r2SCAN+U run on PbCo2(HPO3)3 (space group Cm) finished: Curie Weiss temperature = -16 K
r²SCAN run on monoclinic PbZnP2O7 (space group No. 14) finished: distance to the next valence band = 0.00 eV